Calculated properties

amorphous SiO2 with 4.1 OH per nm², reaction O-H* + HfCpCl3 → O-Hf(C5H5)Cl2* + HCl (HfCpCl3 = trichloro(cyclopentadienyl)hafnium) at a full inhibitor layer of bis(dimethylamino)dimethylsilane (bound by SiMe2(NMe2)2 + H* → SiC4H12N* + C2H7N; 2.1 per nm²), less one molecule per cell,, 1.45 nm² cell, gas at 10 Pa by transition-state theory on ωB97M-V//r2SCAN+rVV10 (remark: not checked against measurements; one patch of a glass that a learned potential made; the reference layer relaxed to a lower form; the slab has a lower form; with estimated vibrations) → Arrhenius activation energy Ea with the adsorbed state as initial state, T = 250 °C 0.55 eV, log10 of the rate constant from the adsorbed state in s⁻¹ at 250 °C 7.3, base-10 logarithm of the reverse rate coefficient in s⁻¹ at 250 °C 8.2, Arrhenius desorption energy E_des of the gaseous product, T = 250 °C 0.22 eV, log10 of the rate coefficient for desorption of the gaseous product in s⁻¹ at 250 °C 12.4, base-10 logarithm of the reactive sticking coefficient, 250 °C -3.8